Computed values

compound & case & method & remark & result \\
\hline
Cl-decorated O vacancy near the interface of amorphous SiO2 on amorphous InGaZnO4 (interface model 2) & a-SiO2 side of interface 1, d = 5.7 Å & HSE & one site in one model & net spin moment of the cell at charge +1 0.00 μ_B; minimum bond length at the Cl atom (Cl–Si bond), charge state +1 2.164 Å; net atomic charge on the Cl atom from IAO population analysis, charge state +1 -0.11 e \\
a Si dangling bond (backed by three C) with P in place of the Si near the interface of SiO2 on the polar faces of 4H-SiC & 0.8 Å into the 4H-SiC from interface 1, the Si face, (0001), of 4H-SiC against SiO2 & HSE & one site in one model & net spin moment of the cell at charge +1 1 μ_B; minimum bond length at the P atom (P–C bond), charge state +1 1.804 Å; net atomic charge on the P atom from IAO population analysis, charge state +1 0.97 e; largest atomic Hirshfeld spin population, on P, charge state +1 0.51 μ_B \\
interstitial O near the interface of amorphous Al2O3 on amorphous InGaZnO4 & 2.3 Å into the amorphous InGaZnO4 from interface 1, bonded to 2 O at charge +2, bonded to 2 Ga + 1 Zn at charge -2 & HSE & one site in one model; the defect moves or rebonds away from this site & net spin moment of the cell at charge -1 1 μ_B; minimum bond length at the O atom (O–Ga bond), charge state -1 1.825 Å; net atomic charge on the O atom from IAO population analysis, charge state -1 -0.92 e; largest atomic Hirshfeld spin population, on O, charge state -1 0.51 μ_B \\